DFT results

SnSiC2 (P3m1) by PBE (remark: without LO-TO splitting) → ω$_{max}$(Γ) 831 cm⁻¹
Pd1 Pt1 Si1 (I$\bar{4}$m2), neutral palladium-on-platinum antisite ($\mathrm{Pd_{Pt}}$), supercell of 24 atoms by PBEsol → near-Fermi-level density of states (DOS, window half-width ≈ 0.4 eV) 0.418 states/eV per atom
rhombohedral ZnIn2S4 (R3m), Sb substituting for S (next to 3 In), 25% Sb by r²SCAN+D3(BJ) → unit-cell parameter a 3.848 Å, lattice parameter c 39.20 Å, average bond length at the dopant site (3 nearest neighbors) 2.862 Å, change in cell volume per atom 5.570 %
Ag1 Br4 Sb1 (P2/m), atomically thin sheet, layer count 3 by PBE+D3(BJ) → E$_{vac}$ − E$_{CBM}$ 4.64 eV
Zn3CdSn2O8 (Pm), neutral O interstitial, 28-atom cell, from the pure elements by SevenNet-0 (machine-learned potential) → defect formation energy 1.49 eV
O8 Si1 Sn2 Ti1 (Pm) by PBE → cell volume per atom 11.0 Å^3/atom
Ge11 Pb1 (P3m1) by optB86b-vdW (remark: doubtful) → near-Fermi-level density of states (DOS, window half-width ≈ 0.4 eV) 0.121 states/eV per atom
Si2 Sn1 (Imma), (100) face, 6.1-Å-thick slab passivated with hydrogen by r2SCAN → computed E$_g$^dir 1.145 eV
Pb1 Se3 Si1 (R3m), gallium substitutional on lead ($\mathrm{Ga_{Pb}}$), doped with 25% gallium by LDA → near-Fermi-level density of states (DOS, window half-width ≈ 0.4 eV) 0.151 states/eV per atom
Mo4 S3 Se5 (P3m1), antimony substitutional on sulfur ($\mathrm{Sb_{S}}$) (site 3 of 3), 1-in-9 replacement by PBE+D3(BJ) → substitution energy 2.21 eV
Ge4 Ni4 Pd3 Si1 (Fmm2) by LDA → near-Fermi-level density of states (DOS, window half-width ≈ 0.4 eV) 0.425 states/eV per atom
Ni2InSb (Pmn21), (100) surface, 3.8 Å film by SevenNet-0 (machine-learned potential) → surface energy γ 0.76 J/m²
B6 P1 (R$\bar{3}$m), carbon substitutional on phosphorus ($\mathrm{C_{P}}$), 1-in-4 replacement by r2SCAN (remark: doubtful: the moment doesn't fit the electron count, so bands are partly filled on this k-mesh) → cell spin magnetic moment 0.624 Bohr magnetons, largest on-site spin moment 0.032 Bohr magnetons
O4 Si1 Ti1 (Cmmm), (100) face, 12.5 Å thick film by PBEsol → computed E$_g$^dir 1.266 eV
La1 Sr1, thin (11$\bar{2}$0)-oriented layer, roughly 12 Å in thickness, outermost Sr sites occupied by Ba by revPBE → near-Fermi-level density of states (DOS, window half-width ≈ 0.2 eV) 1.942 states/eV per atom
SnSi3O8 (C2), neutral Cu interstitial, 24-atom cell by PBE (remark: doubtful) → cell spin magnetic moment 0.333 Bohr magnetons, largest on-site spin moment 0.126 Bohr magnetons